* Ni(BF4)F (I-4): r2SCAN+U+rVV10 (remark: the magnetic order is undecided) maximum local magnetic moment 1.75 μB, saturation magnetization 0.31 T, energy of the lowest non-ferromagnetic order relative to the ferromagnetic state 0.0 meV per magnetic atom
* AgAu2NbTe4 (P-42m): r2SCAN+rVV10 formation energy from the elements -0.25 eV atom⁻¹
* LiAlTe<sub>2</sub> (Pna2<sub>1</sub>, No. 33), (010) surface plane, against: water: r2SCAN+rVV10 depth of the valence band maximum below the vacuum level in semilocal DFT 5.91 eV, electron affinity χ from a semilocal functional 3.18 eV
* Ti<sub>5</sub>Sn<sub>4</sub> (P6<sub>3</sub>/mcm, No. 193): r2SCAN formation energy from the elements -0.38 eV atom⁻¹
* NaYBr<sub>4</sub> (P2/c, No. 13): HSE06 calculated band gap E<sub>g</sub> 5.08 eV
* TaRe (Pm-3m, No. 221): r2SCAN+rVV10 net spin moment 0.00 μB/atom
* Ba<sub>26</sub>MgO<sub>27</sub> (Fm-3m, No. 225): r2SCAN0 net spin moment 0.00 μB/atom
* Fe4Ni5Al10 (I4/m), (101) surface: r2SCAN work function 4.53 eV
* CsAgHfS3 (Cmcm): HSE06 formation energy from the elements -1.28 eV atom⁻¹
* BaSr<sub>2</sub>Sn<sub>2</sub>O<sub>7</sub> (P4<sub>2</sub>/mnm, No. 136): r2SCAN compression modulus 136 GPa
* ZnH4As2O8 (I-42d): r2SCAN mass per unit volume 2.97 g/cm3, E<sub>hull</sub> (compound itself excluded from the hull) 40 meV/atom, energy of cohesion 3.84 eV atom⁻¹
* H2Si2C2O (P-3m1), (0001) surface: r2SCAN+rVV10 ionization potential 4.39 eV